1. orthorhombic Ga₅AlP₄Sb₂ (Pmm2, orthorhombic), (001) plane strained biaxially by +1.5%, remaining dimensions unchanged: MACE-MPA-0 (machine-learned potential) minimum optical phonon frequency ω_min at the Γ point (imaginary modes negative) 52.89 cm^-1
2. monoclinic Sc₂TiC₂ (C2/c, monoclinic): PBEsol (remark: without LO-TO splitting) highest-frequency Γ mode without LO–TO splitting 635 cm^-1
3. triclinic Cd₂MgZn₃Te₆ (P1, triclinic): PBEsol heat of formation -0.46 eV per atom
4. orthorhombic InGa₂P₃ (Imm2, orthorhombic): AM05 cell volume per atom 22.1 Å3/atom